Computed values

Calculations on Hf2Se3 (space group R-3) with LDA (remark: doubtful: it includes the strain energy of another functional's geometry) yield a formation enthalpy of -1.30 eV/atom.
With r2SCAN+D4, we obtain for Cu4Au (space group I4/mmm) (remark: doubtful: it includes the strain energy of another functional's geometry) a formation enthalpy of 0.01 eV/atom.
With HSE06, we obtain for Mg2Mo3O8 (space group P63mc) (remark: doubtful: it includes the strain energy of another functional's geometry) a formation enthalpy of -2.25 eV/atom.
With PET-MAD-S 1.6 (machine-learned potential), we obtain for GaAl4B3P8 (space group Cm) a formation enthalpy of -0.37 eV/atom.
With HSE06, we obtain for BaNCOI (space group Pnma) a formation enthalpy of -1.49 eV/atom.
Calculations on Au4Bi4O4SeS3 (space group Imm2) with SevenNet-l3i5 (machine-learned potential) yield a formation enthalpy of -0.62 eV/atom.
Calculations on Cu4Ag2Ni (space group I4mm) with MACE-MPA-0 (machine-learned potential) yield a formation enthalpy of 0.06 eV/atom.
With HSE06, we obtain for Mn8Be6Si6O24SeS (space group P23) (remark: not the ground state) a formation enthalpy of -2.56 eV/atom.
Calculations on NbTaCs6Po8 (space group P-43m) with MS0 yield a formation enthalpy of -0.55 eV/atom.
With optB86b-vdW, we obtain for In2Ba2O5 (space group C2/m) (remark: doubtful: it includes the strain energy of another functional's geometry) a formation enthalpy of -2.22 eV/atom.
With MS0, we obtain for PdAu4Ag4 (space group I4/mmm) (remark: doubtful: it includes the strain energy of another functional's geometry) a formation enthalpy of -0.08 eV/atom.
With r²SCAN, we obtain for Y4SbP2Bi (space group P4/mmm) a formation enthalpy of -1.45 eV/atom.
Calculations on VNb3S10 (space group Pm) with rVV10 yield a formation enthalpy of -0.78 eV/atom.
Calculations on NbTa3Ti4C8 (space group C2/m) with r²SCAN yield a formation enthalpy of -0.94 eV/atom.
With PET-OMAD-S (machine-learned potential), we obtain for CuAgAu2In2Al2Te8 (space group C2) a formation enthalpy of -0.20 eV/atom.
With PBEsol, we obtain for TaRh2Ni (space group I4/mmm) a formation enthalpy of -0.44 eV/atom.
With vdW-DF, we obtain for Mo2WTiSe4Te4 (space group Cm) (remark: doubtful: it includes the strain energy of another functional's geometry) a formation enthalpy of -0.38 eV/atom.
Calculations on IrRu9 (space group P-6m2) with LDA (remark: doubtful: it includes the strain energy of another functional's geometry) yield a formation enthalpy of 0.00 eV/atom.
With HSE06, we obtain for Au2In3Sb (space group P-4m2) a formation enthalpy of -0.18 eV/atom.
With PBEsol, we obtain for BaHBrCl (space group Pm) a formation enthalpy of -1.88 eV/atom.
With PET-OMAD-S+D3(BJ) (machine-learned potential), we obtain for Ge3C5 (space group Cm) a formation enthalpy of 0.67 eV/atom.
Calculations on In8Ir3Cu (space group Pm-3m) with PBEsol yield a formation enthalpy of -0.11 eV/atom.
Calculations on Si5GeC2Sn2 (space group Cm) with r²SCAN yield a formation enthalpy of 0.23 eV/atom.
With r²SCAN, we obtain for Au2CuAg3In8 (space group P1) a formation enthalpy of -0.12 eV/atom.
Calculations on Ni2RuW2Si4 (space group P3m1) with PBEsol yield a formation enthalpy of -0.13 eV/atom.
With SG4, we obtain for Sn2In6Ag2Au5Cu (space group Fmm2) (remark: doubtful: it includes the strain energy of another functional's geometry) a formation enthalpy of -0.13 eV/atom.
With HSE06+D3(BJ), we obtain for Mo5S6Se4 (space group Cm) (remark: doubtful: it includes the strain energy of another functional's geometry) a formation enthalpy of -0.93 eV/atom.
Calculations on Sc5AsTe5 (space group C2/m) with LDA (remark: doubtful: it includes the strain energy of another functional's geometry) yield a formation enthalpy of -1.34 eV/atom.
Calculations on Y3PdAl3Si2 (space group P-62m) with r²SCAN yield a formation enthalpy of -0.86 eV/atom.
With PET-MAD-S 1.6 (machine-learned potential), we obtain for Rh3NbTi2 (space group P4/mmm) a formation enthalpy of -0.69 eV/atom.
With r2SCAN+D3(BJ)-ATM, we obtain for Sr2Pd2In3 (space group C2/m) a formation enthalpy of -0.68 eV/atom.
With HSE06, we obtain for NbIr2Cu (space group I4/mmm) a formation enthalpy of -0.48 eV/atom.